First-principles data

a free-standing (101) film of 4 cation layers cut from tetragonal (P42/nmc) HfO2, indexed on a 3.6 × 3.6 × 5.2 Å cell, bare
functional: r2SCAN+rVV10
remark: not checked against measurements
ECoN in cation layer 1 from the surface (mean of both sides): 6.2
ECoN in cation layer 2 from the surface (mean of both sides): 7.1

slab model of the monoclinic ZrO₂ (1̄01) surface (P21/c, free-standing, 3 cation layers), unpassivated
functional: r2SCAN+rVV10
remark: not checked against measurements; the film left that phase as it relaxed, and what it became depends on the search
ECoN in cation layer 1 from the surface (mean of both sides): 5.1
ECoN in cation layer 2 from the surface (mean of both sides): 6.7

free-standing (100) slab of tetragonal (P42/nmc) Hf₀.₅Zr₀.₅O₂ with 6 cation layers, clean slab, Hf and Zr on alternating planes, indexed to a 3.6 × 3.6 × 5.2 Å bulk cell
functional: r2SCAN+rVV10
remark: not checked against measurements; the film left that phase as it relaxed, and what it became depends on the search
ECoN in cation layer 1 from the surface (mean of both sides): 5.6
ECoN in cation layer 2 from the surface (mean of both sides): 6.5
ECoN in cation layer 3 from the surface (mean of both sides): 6.4